Si-on-Ga substitution near the Si$_{3}$N$_{4}$/polar Al$_{0.25}$Ga$_{0.75}$N interfaces (1.5 Å into the Al0.25Ga0.75N from interface 2, the N face, (000-1), of Al0.25Ga0.75N against Si3N4, at a site bonded to 4 N, Fermi level at the VBM of Al0.25Ga0.75N, against Si and α-Ga) was studied in HSE06 (remark: one site in one model; a hybrid's energy for a metal is a doubtful reference; not checked against measurements), where its formation energy, charge state +1 equals -3.72 eV and its formation energy, charge state -1 equals 4.57 eV.

A Ga atom (with a share of the trapped electrons; neighbours O at 1.89, 1.91 and 1.94 Å; nearest metal Ga at 2.47 Å; 2.8 Å from the defect) at interstitial H (charge -1; as a hydroxyl; nearest metals Ga at 2.6 Å, In at 2.7 Å, Ga at 2.8 Å, Ga at 3.1 Å and Ga at 3.2 Å) in indium gallium oxide (amorphous, 1 In per 5 Ga) was studied in r²SCAN (remark: not checked against measurements; a learned potential made the glass; metals trap two of the electrons, and in HSE06 such forms are almost never as stable as charge +1; includes a lasting rearrangement of the glass; without the cell's charged background, about 0.2 eV higher per unit of positive charge; with the core hole its sign may differ), where its Ga 1s XPS binding energy shift (initial-state approximation) referenced to the mean of all Ga sites in the defect-free film equals 0.12 eV and its initial-state contribution to the Ga 1s binding energy shift, referenced to the same atom with no defect present equals 0.33 eV.

Within LDA on r2SCAN+rVV10 geometries, a free-standing (101) film of 6 cation layers cut from tetragonal (P42/nmc) Hf0.5Zr0.5O2 (indexed on a 3.6 × 3.6 × 5.2 Å cell, Hf and Zr in alternate planes, bare, doped with 1 Ba for Hf and 1 O vacancy per 45 Å² cell, dopants in the outermost cation layer) (remark: not checked against measurements; the doped film is only metastable) is found to have an energy of solution per Ba ion, rock-salt BaO taken up, monoclinic HfO$_{2}$ given off of -2.045 eV per Ba and a ΔE$_{vac}$(doped) − ΔE$_{vac}$(undoped) with ΔE$_{vac}$ taken as dopant-side face minus far face of -1.22 eV.

Within r²SCAN, C bound to the Ni vacancy in NiSi$_{2}$ (nickel silicide) (space group Fm$\bar{3}$m) (nearest neighbors of C: 4 Si) is found to have a ħω_min of the three C normal modes (frozen host) of 70 meV, a second-lowest of the three local vibrational mode energies of C (host atoms fixed) of 70 meV and a vibrational quantum hν of C in a rigid host (stiffest of three modes) of 90 meV.

Within r2SCAN on r2SCAN+rVV10 geometries, one N2 molecule in amorphous phase of Sc$_{2}$O$_{3}$ (at one cell's bottleneck, in a ring of 4 Sc and 4 O atoms, centred 1.6 Å from the nearest atom of the undisturbed glass, closest contact N to O 2.10 Å) (remark: not checked against measurements; a learned potential made the glass; bonds of the glass change; for the intact gas, which may also react with the glass; a lower path may be missing) is found to have an activation energy for permeation, from the gas phase to the top of the easiest path through the glass of 5.80 eV and a migration barrier from the lowest-energy site to the highest saddle point on the most favorable path through the glass of 3.30 eV.

Within HSE06, Os on Ti's site in tetragonal SrTiO3 (space group I4/mcm) (net spin 1 μB at charge +3 and 2 μB at charge +2) (remark: the carrier changes its orbital on the way; depends on the cell's size; may include a distortion of the host itself; such barriers missed their lab check, and real ones can be far lower) is found to have a non-radiative electron-capture barrier by Marcus theory, starting from charge state +3 of 0.63 eV and an activation barrier for capture of a hole at charge +2, Marcus model of 0.01 eV.

Within HSE06 on r2SCAN geometries, a Zn atom (bonded to 4 O; 3.50 Å from the defect) at an O vacancy holding one H (charge -1; as H on metal; the missing O was bonded to 1 In, 1 Ga and 1 Zn; nearest metals Ga at 1.5 Å, Zn at 1.9 Å, In at 2.0 Å, Zn at 3.4 Å and Zn at 3.7 Å) in amorphous In-Ga-Zn oxide (In:Ga:Zn = 2:1:2) (remark: such values missed their lab check; a learned potential made the glass; it may ionize in a larger cell; metals trap two of the electrons, and in HSE06 such forms are almost never as stable as charge +1) is found to have a ⁶⁷Zn quadrupolar coupling constant C_Q of -16.8 MHz.

A pair made of a Sb-on-Sn substitution and an In-on-Sn substitution in rutile SnO$_{2}$ (space group P4$_{2}$/mnm) (charge +1, spin 1/2, about Cs symmetry, nucleus: Sn with 6 O at 2.04 to 2.12 Å, 4.88 Å from the atom with the most spin, mean of 2 alike) was studied in DD-PBE0 on HSE06 geometries, where its net spin within the atom's Voronoi cell equals 0.000 electrons.

Within RPBE//r2SCAN+rVV10, a neutral Al atom on Si's site in clean strained Si(001)-(2×1), ε$_{∥}$ = +3.0% (A = 2.51 nm² per surface cell) (remark: r2SCAN+rVV10 missed its lab check; a bare dimer is flat rather than buckled in some state; a structure isn't fully relaxed; includes a rearrangement of the surface; on this stretched face a flat dimer may be lower; the reference has a trapped carrier, so it depends on that one's depth) is found to have a segregation energy from the ninth to the third atomic layer (under a dimer row), negative if favourable of -0.82 eV and a fourth-layer segregation energy under a dimer row, referenced to the ninth layer, negative if favourable of -1.20 eV.

Within r²SCAN, a Zn atom (bonded to 4 O; 3.19 Å from the defect) at interstitial H (charge -1; as a hydroxyl; nearest metals Zn at 2.5 Å, Zn at 2.5 Å, Zn at 2.8 Å, Zn at 2.9 Å and Ga at 3.0 Å) in gallium zinc oxide (amorphous, 1 Ga per 5 Zn) (remark: such values missed their lab check; a learned potential made the glass; metals trap two of the electrons, and in HSE06 such forms are almost never as stable as charge +1; includes a lasting rearrangement of the glass) is found to have a ⁶⁷Zn quadrupolar coupling constant C_Q of 5.7 MHz and a quadrupolar asymmetry of 0.48.

the gas-phase ion-pair formation e⁻ + VCpF → VCp⁺ + F⁻ + e⁻ was studied in ωB97M-V//ωB97X-D3(BJ) (remark: not checked against measurements), where its thermochemical threshold at 0 K equals 8.90 eV.

An O atom (bonded to 4 In at 2.19 to 2.28 Å) in amorphous In-Zn oxide (In:Zn = 2:1) (defect-free, quenched sample 6) was studied in r²SCAN (remark: such values missed their lab check; a learned potential made the glass), where its C_Q (e²qQ/h) of ¹⁷O equals 1.72 MHz and its quadrupolar asymmetry equals 0.87.

Within DD-r2SCAN, a pair made of H at an interstitial site and a Hf-on-Al substitution in θ-Al$_{2}$O$_{3}$ (space group C2/m) (most favourable atomic arrangement for each defect charge) (remark: not checked against measurements) is found to have an Ω$_{rel}$ for q = -1 with E$_{F}$ at the valence-band maximum of 15.4 Å3 and a defect relaxation volume in charge state -1 at E$_{F}$ = E$_{CBM}$ of 8.1 Å3.

Within r2SCAN on r2SCAN+rVV10 geometries, a C atom (bonded to 3 H and C) of intact adsorbed acetic acid on adsorbate-free Pt (111) facet (0.94 nm⁻² coverage) (remark: the hole is probably overscreened in this small cell; a charge-transfer final state, so the main line may lie higher) is found to have a Bader charge of C with the core hole (hole charge included) of -1.11 e and a change in adsorbate Bader electron population from the ground state to the core-hole state (overestimates electron transfer) of 0.40.

O-deficient site (V_O) with 2 H added, close to the a-La$_{2}$O$_{3}$/a-SiO$_{2}$ interface (depth in a-SiO$_{2}$ = 1.6 Å, relative to interface 1) was studied in HISS (remark: one site in one model; the passivant doesn't stay bonded at the defect; the defect moves or rebonds away from this site; an unsure charge correction; its depth differs with its charge; the same calculation in HSE06 missed its lab check), where its (+4/0) charge transition level above the VBM of amorphous La$_{2}$O$_{3}$ equals 3.30 eV.

Within r2SCAN+rVV10//rev-vdW-DF2, solid Ga2(C5H4N)2(Me)4 (C5H4N has SMILES [c-]1ccccn1) (ordered representation of a disordered molecular crystal, in space group C2/c, primitive cell containing 4 formula units) (remark: the same calculation in rev-vdW-DF2 missed its lab check on differences between like compounds; melting and decomposition are ignored) is found to have a log10 of the 25 °C saturation vapor pressure in Pa of -4.1, a log10 of the 100 °C saturation vapor pressure in Pa of 0.0, a log10 of the 150 °C saturation vapor pressure in Pa of 2.0, a log10 of the 200 °C saturation vapor pressure in Pa of 3.5 and a sublimation temperature at 1 Torr vapor pressure of 428 K.

Within B3LYP-D4/C-PCM with no outer waters, [Mn(NH$_{3}$)$_{5}$(H$_{2}$O)]³⁺(aq) (six-coordinate octahedral, quintet spin state) is found to have an internuclear distance between the most positively charged H and the O bonded to it of 0.971 Å, a zero-point energy of 573.2 kJ/mol and a number of atoms coordinated to Mn of 6.

The reaction PH3(g) → PH2* + H* (dissociative adsorption; PH2 goes to the In atom and H to the Sb atom) at two bonded surface atoms (bare In and bare Sb) on unpassivated clean InSb(110) surface (A = 1.80 nm² per surface cell) was studied in RPBE//r2SCAN+rVV10 (remark: r2SCAN+rVV10 missed its lab check on barriers), where its E$_{a}$ from the adsorbed state equals 1.47 eV, its transition-state energy relative to the separated reactants equals 1.34 eV and its energy barrier of the reverse step equals 1.10 eV.

F on O's site in amorphous Ga2O3 (charge +1, as a fluoride ion, with F bonded to Ga at 1.83 Å, Ga at 1.98 Å) was studied in r²SCAN (remark: a learned potential made the glass), where its highest harmonic vibrational frequency of the defect atoms (host fixed) equals 522 cm-1 and its net atomic charge of that F from Bader analysis equals -0.77 e.

A suspended (110)-oriented film, 3.1 nm in thickness, of ScAl intermetallic (space group Pm$\bar{3}$m) (13-layer slab) was studied in PBEsol on rescaled r2SCAN geometries (remark: this method missed its lab check on elements' work functions), where its workfunction ϕ equals 3.68 eV.

Within optB88-vdW//rev-vdW-DF2, AlI3 adsorbed on Al/Ni-terminated NiAl(110) precovered with 2.4 dmap per nm² (1.64 nm² cell, dmap: 1-dimethylamino-2-propoxide) (remark: the same calculation in rev-vdW-DF2 missed its lab check on clean surfaces; it may split as it lands; the layer has a lower arrangement that the search missed) is found to have an adsorption energy (negative values indicate binding) of -1.72 eV.

Within r²SCAN, a pair made of a Ca-on-Ga substitution and a B-on-Ga substitution in wurtzite GaN (charge 0, Cs symmetry, local vibrational mode: the 6th highest of 9, mostly of atoms other than the defect's B, in a phonon gap) (remark: its lab check passed, but had no case like this) is found to have an ω$_{harm}$ of 502 cm-1 and a harmonic vibrational frequency with one ¹⁴N atom 1.54 Å from the defect's B replaced by ¹⁵N of 493 cm-1.

Within harmonic transition-state theory on rev-vdW-DF2, the reaction MoO$_{2}$(acac)2* → MoO(acac)2* + O* on Mo(321) precovered with 5.4 Si per nm² (1.67 nm² cell, acac: acetylacetonate) (remark: this method missed its lab check on clean surfaces' barriers; may be too fast, as any rise to the separated fragments isn't counted) is found to have a log10(k$_{f}$/s⁻¹) at 200 °C of 10.7, a log10(k$_{f}$/s⁻¹) at 300 °C of 11.0, a log10(k$_{f}$/s⁻¹) at 400 °C of 11.2 and a reactive sticking coefficient at 300 °C (log10) of 0.0.

Within DD-PBE0 on HSE06 geometries, a pair made of substitutional Bi and substitutional Au in diamond cubic Si (q = -1, S = 1/2, approximately C1 symmetry) is found to have a summed spin population Σρ(Au) of 0.17 electrons, a summed spin population Σρ(Bi) of 0.01 electrons and a summed spin population Σρ(Si) of 0.82 electrons.

the reaction 1/2 [ScI3]2(g) + 4 SiHCl3(g) → ScSi(s) + 3 SiCl3I(g) + 1/2 H2(g) + 3 HCl(g) was studied in ωB97M(2) with measured sublimation enthalpies and rev-vdW-DF2's formation energy of the solid (remark: the same calculation in ωB97M-V missed its lab check), where its reaction enthalpy at 298 K equals 3.70 eV.

Within transition-state theory on r2SCAN+rVV10, the ligand transfer Cl* + Hhfac → hfac* + HCl, which hands hfac to the added Co atom (originally bonded to 4 Cl) on CoCl2(10-14) with one added CoCl2 unit (1.49 nm² cell) (remark: this method missed its lab check on barriers; a higher saddle may lie on the way) is found to have a log10 of the gas-surface reaction rate per open site in s⁻¹ at 1 Torr and 350 °C, gas phase as the initial state of 4.1, a log10(k/s⁻¹) from the adsorbed state at 150 °C of 6.9, a log10(k/s⁻¹) from the adsorbed state at 250 °C of 8.1 and a log10(k/s⁻¹) from the adsorbed state at 350 °C of 8.8.

Within DD-r2SCAN, Ir on Ge's site in diamond-cubic Ge (space group Fd-3m) (in its lowest form at each charge) is found to have an Ω$_{rel}$ for q = +1 with E$_{F}$ at the valence-band maximum of -2.8 Å3, a defect relaxation volume in charge state +1 at E$_{F}$ = E$_{CBM}$ of 5.0 Å3, a slope of defect formation energy vs. (001) biaxial tensile strain, charge state +1, Fermi level at VBM of 17 meV/% and a strain derivative of the defect formation energy under uniaxial tension along [110], charge state +1, Fermi level at the VBM of 8 meV/%.

a perfect crystal of fcc Au (tensile test along the (111) normal at 0 K with fixed in-plane lattice parameters and no shear, slip prevented by using the smallest cell, tension taken as positive) was studied in r²SCAN, where its normal stress at 0% strain equals 0.1 GPa, its normal stress at 3% strain equals 4.3 GPa, its normal stress at 6% strain equals 8.0 GPa, its normal stress at 9% strain equals 10.6 GPa, its normal stress at 12% strain equals 12.2 GPa and its normal stress at 15% strain equals 12.9 GPa.

Within rev-vdW-DF2, the reaction Ru(EtCp)2* → Ru(cyclo[C(CH2CH3)CCHCHCH])(EtCp)* + H* on Ru(10-15) precovered with 5.9 O per nm² (in-plane cell area 1.69 nm²) (remark: this method missed its lab check on clean surfaces' barriers; the layer rearranges into a higher form than its reference, and a lower one may exist; the search may have missed a lower arrangement of the layer; it binds differently on the clean surface) is found to have a change in transition-state energy from the clean surface, with both energies relative to the gas of 1.18 eV.

Within rev-vdW-DF2//r2SCAN+rVV10, the removal of one surface atom as H2O(g) on rearranged hydroxylated h-La$_{2}$O$_{3}$(0001) (OH-terminated) + 5.0 adsorbed HF/nm² (surface area of 1.20 nm² per cell) (remark: not checked against measurements; a rebuilt layer, which a real surface needn't reach; an upper bound) is found to have a removal energy at the easiest site found, with any ligands taken from the surface of 1.59 eV.

Within rev-vdW-DF2//r2SCAN+rVV10, the reaction N-WF3(NH2)2* + NH3 → N-WF2(NH2)3* + HF (co-reactant's ligand exchange; following N-H* + WF6 → N-WF5* + HF and then N-WF5* + NH3 → N-WF4(NH2)* + HF and then N-WF4(NH2)* + NH3 → N-WF3(NH2)2* + HF; the grafted W is bonded to one N of the surface; one surface proton has also moved) on β-Si3N4(0001) with 6.0 NH2 and 6.0 NH per nm² (1.50 nm² cell) (remark: r2SCAN+rVV10 missed its lab check on barriers; a higher saddle may lie on the way; other bonds change too) is found to have an activation energy E$_{a}$ measured from the adsorbed state of 0.91 eV and an overall energy barrier including desorption (largest rise from any state to a subsequent one) of 1.68 eV.

A Ga atom (neighbours O at 1.85, 1.88, 1.89 and 1.91 Å; nearest metal Zn at 2.93 Å; 2.15 Å from the defect) at an O vacancy (charge +2; the missing O was bonded to 1 In and 2 Ga; nearest metals Ga at 1.9 Å, In at 2.0 Å, Ga at 2.2 Å, In at 2.9 Å and Ga at 3.6 Å) in amorphous In-Ga-Zn oxide (In:Ga:Zn = 2:3:1) was studied in HSE06 on r2SCAN geometries (remark: such values missed their lab check; a learned potential made the glass; includes a lasting rearrangement of the glass), where its ⁷¹Ga quadrupolar coupling constant C_Q equals 30.7 MHz and its quadrupolar asymmetry equals 0.40.